At the optB88-vdW//rev-vdW-DF2 level, the dissociation of adsorbed CH3C(CH)(CH3)NH2 into adsorbed CH3C(C)(CH3)NH2 and H on Ru(0001) (remark: the same calculation in rev-vdW-DF2 missed its lab check) shows a reaction barrier measured from the adsorbed reactant of 0.27 eV.
According to rev-vdW-DF2, CH2OH(ads) → CH2(ads) + OH(ads) on TaSi2(10-12) with Si termination (remark: this method missed its lab check) has a reaction barrier measured from the adsorbed reactant of 0.77 eV.
According to optB88-vdW//rev-vdW-DF2, the reaction MoH2(EtCp)* → MoH(EtCp)* + H* on Mo(110) (remark: the same calculation in rev-vdW-DF2 missed its lab check) has a reaction barrier measured from the adsorbed reactant of 0.27 eV.
At the r2SCAN+rVV10//rev-vdW-DF2 level, cleavage of oxygen from surface-bound MoO2I2, with MoOI2 and O both staying adsorbed, on tetragonal MoSi2(112) terminated by silicon (remark: the same calculation in rev-vdW-DF2 missed its lab check; the surface itself rearranges) shows a reaction barrier measured from the adsorbed reactant of 0.34 eV and an Ea,app (from the gas-phase reactant) of -3.44 eV.